[r2SCAN+U] ilmenite-type CoMnO3: magnetic moment = 0.00 μB per atom; vs measured: saturation moment per atom = 0.144 μB (ilmenite, extrapolated to 0 K and infinite field)
[r2SCAN+D3] BaN (space group C2/m, no. 12): magnetic moment = 0.00 μB per atom
[r2SCAN+rVV10] SrMgGe (space group P4/nmm, no. 129): magnetic moment = 0.00 μB per atom
[r2SCAN+D4] PtBr2 (space group Pnnm): magnetic moment = 0.00 μB per atom
[r2SCAN+rVV10] SrGa2Si (space group Cmcm, no. 63): magnetic moment = 0.00 μB per atom
[r2SCAN+rVV10] AgCu2VTe4 (space group P-42m): magnetic moment = 0.00 μB per atom
[DFT (r2SCAN)] BaSmFe2O5 (space group P4/mmm, no. 123) (remark: 4f moments left out): magnetic moment = 0.00 μB per atom
[DFT-PBEsol] ScZrGe (space group P4/nmm, no. 129): magnetic moment = 0.00 μB per atom
[r2SCAN+rVV10] BaTl2Se (space group P4/mmm, no. 123): magnetic moment = 0.00 μB per atom
[hybrid DFT (HSE06)] SrWO4 (strontium tungsten oxide) (space group P4/nbm, no. 125): magnetic moment = 0.00 μB per atom
[rev-vdW-DF2] CaI2 (calcium diiodide) (space group P-3m1, no. 164): magnetic moment = 0.00 μB per atom
[r2SCAN+rVV10] SiC (space group P63/mmc): magnetic moment = 0.00 μB per atom
[DFT (r2SCAN)] HfNiP (space group P-6m2, no. 187): magnetic moment = 0.00 μB per atom
[r2SCAN+rVV10] ordered TlI0.5Cl0.5 (space group Fm-3m, no. 225): magnetic moment = 0.00 μB per atom
[r2SCAN+rVV10] Cs2SiI6 (space group Fm-3m): magnetic moment = 0.00 μB per atom
[DFT (LDA)] wurtzite zinc monoselenide (space group P63mc, no. 186): magnetic moment = 0.00 μB per atom